{"formula": "(0001) facet of LaF3", "case": "ligand transfer F* + SiCl4 → Cl* + SiFCl3, which hands Cl to a top La atom (originally bonded to 9 F; already with 1 Cl in place of as many F), lateral cell area of 1.33 nm²", "xc": "r²SCAN+rVV10", "remark": "other bonds change too", "length of the new Cl-La bond in the product [Å]": 2.91}